Compound	Space group	System	Theory	Remark	Result
CH<sub>3</sub>N(C)CHCN(CH<sub>2</sub>)CH<sub>3</sub> on Co(0001)	-	-	rev-vdW-DF2	-	shortest C-Co distance (adsorbate C, surface Co) 1.85 Å; shortest N-Co distance (adsorbate N, surface Co) 2.02 Å; longest C–N bond in the adsorbed species 1.47 Å; C–C bond length in the adsorbate 1.38 Å
Si(100)-(2×1), with one Cl on each dimer atom versus amorphous SiO2 with 4.1 OH per nm²	-	initial uptake of HfCl4 with no inhibitor, precursor at 10 Pa	transition-state theory on r²SCAN+rVV10 (no better than guessing on published processes)	this method missed its lab check on sticking probabilities; first steps on ideal surfaces, not a film's selectivity; one patch of a glass that a learned potential made; the limits are for a further step that takes 1 s or no time; the slab has a lower form; this approach missed its lab check on selectivity; uptake on Cl-terminated Si is rough	lower limit of the log10 uptake rate ratio (Cl-terminated Si/SiO<sub>2</sub>) at 150 °C -39.9; lower limit of the log10 uptake rate ratio (Cl-terminated Si/SiO<sub>2</sub>) at 250 °C -35.3; lower limit of the log10 uptake rate ratio (Cl-terminated Si/SiO<sub>2</sub>) at 350 °C -32.2; upper bound on log10 of the ratio of the uptake rate on Cl-terminated Si to that on SiO<sub>2</sub> at 150 °C -29.9; upper bound on log10 of the ratio of the uptake rate on Cl-terminated Si to that on SiO<sub>2</sub> at 250 °C -25.1; upper bound on log10 of the ratio of the uptake rate on Cl-terminated Si to that on SiO<sub>2</sub> at 350 °C -21.8
oxygen vacancy in TiN(001)/amorphous SiO<sub>2</sub>/TiN(001) capacitor stack with 1.7 nm⁻² of additional oxygen	-	N = 8.6×10¹³ cm⁻², a-SiO<sub>2</sub> site coordinated to 2 Si, 3.8 Å from the electrode's outermost plane at interface 2	r2SCAN meta-GGA	one site in one model; only its sign was checked against measurements	electron barrier shift (positive for an increase in effective work function) -0.09 eV
gas-phase reaction Nb(OMe)5 → NbH(OMe)4 + HCHO	-	-	CCSD(T)//PBE0-D3(BJ)	not checked against measurements	298 K reaction enthalpy 203.9 kJ mol⁻¹
bare a-InGaZnO<sub>4</sub> surface	-	F atom (bonded to Si, and to Ga of the surface) of intact adsorbed SiF4, adsorption density 0.86 nm⁻²	PBEsol ΔSCF on r²SCAN+rVV10 geometries	not checked against measurements; one small patch, and a learned potential made the glass	F 1s binding energy shift relative to F bonded to Si in gas-phase SiF<sub>4</sub> -3.10 eV
gas-phase reaction Al(C2H5)2(CH3O) → AlH(C2H5)2 + HCHO	-	-	transition-state theory on ωB97M-V//PBE0-D3(BJ) with Lindemann falloff	this method missed its lab check on main-group rates; the saddle lies below the separated products	log10(k/s⁻¹) at 300 °C and 100 Pa N<sub>2</sub> -4.3
Cu(111) (clean) vs. a-SiO<sub>2</sub> (4.1 OH nm⁻²)	-	initial uptake of triethylaluminium after the inhibitor (dimethylamino)trimethylsilane (100 Pa; a full layer wherever it stays), at 10 Pa precursor	transition-state theory on rev-vdW-DF2//r²SCAN+rVV10 (no better than guessing on published processes)	this method missed its lab check on sticking probabilities; first steps on ideal surfaces, not a film's selectivity; one patch of a glass that a learned potential made; the limits are for a further step that takes 1 s or no time; the slab has a lower form; this approach missed its lab check on selectivity; uptake on Cu(111) may be too high; uptake on SiO2 may be too high	minimum log10 ratio of the uptake rate on Cu(111) to that on SiO<sub>2</sub> at 150 °C 19.1; minimum log10 ratio of the uptake rate on Cu(111) to that on SiO<sub>2</sub> at 250 °C 16.0; upper bound on log10 of the uptake-rate ratio, Cu(111) to SiO<sub>2</sub>, at 150 °C 22.1; upper bound on log10 of the uptake-rate ratio, Cu(111) to SiO<sub>2</sub>, at 250 °C 19.3
densified form of amorphous SiO<sub>2</sub>	-	one H2O molecule, passing through a ring of 7 Si and 7 O at one periodic cell's bottleneck, centred 2.16 Å from the nearest atom of the undisturbed structure, closest contact 1.87 Å between H of the gas and O of the glass	r²SCAN on r²SCAN+rVV10 geometries	not checked against measurements; the glass is a bond-switching model; a lower path may be missing	permeation energy barrier ΔE<sub>perm</sub> (top of the easiest pathway through the glass, with the free gas as zero) 0.90 eV; percolation barrier for diffusion through the glass, measured from the deepest site 1.12 eV
the reaction SiH2CH3* → CH3* + SiH2* on Sc/Si-terminated ScSi(010) (axes c < a < b)	-	-	harmonic transition-state theory on r²SCAN+rVV10//rev-vdW-DF2	the same calculation in rev-vdW-DF2 missed its lab check on barriers; the program warned about an electronic state	base-10 logarithm of the forward reaction rate constant in s⁻¹ at 200 °C 5.2; base-10 logarithm of the forward reaction rate constant in s⁻¹ at 300 °C 6.3; base-10 logarithm of the forward reaction rate constant in s⁻¹ at 400 °C 7.1; log10(k<sub>rev</sub>/s⁻¹) at 300 °C, per site at unit coverages 5.7
(110) surface of ZnF<sub>2</sub>	-	reaction Zn(hfac)2* → Zn vacancy + Zn(hfac)2(g) at a top Zn atom (originally bonded to 5 F), 1.65 nm² surface cell	ωB97M-V//r²SCAN+rVV10	not checked against measurements; a state may be metastable; a structure isn't fully relaxed	etch product desorption energy 2.66 eV
gaseous Hmmp	-	name: 1-methoxy-2-methyl-2-propanol	ωB97M-V without VV10//ωB97X-D3(BJ)	-	magnitude of the dipole moment 2.30 D; orientationally averaged static electronic polarizability 11.2 Å^3
cubic nickel monoaluminide (NiAl)	#221	unsupported (111) film with a thickness of 1.07 nm, made, 13 atomic layers thick, Al-terminated top and bottom, top side covered with 7.1 ordered F adatoms per nm², current in the [1-21] direction at 300 K	PBEsol on rescaled r²SCAN geometries	not checked against measurements	G<sub>ball</sub>/W (ΔE<sub>F</sub> = -0.2 eV) 11.0 G₀/nm; G<sub>ball</sub>/W (ΔE<sub>F</sub> = -0.1 eV) 9.25 G₀/nm; G<sub>ball</sub>/W (ΔE<sub>F</sub> = +0.1 eV) 10.2 G₀/nm; G<sub>ball</sub>/W (ΔE<sub>F</sub> = +0.2 eV) 9.65 G₀/nm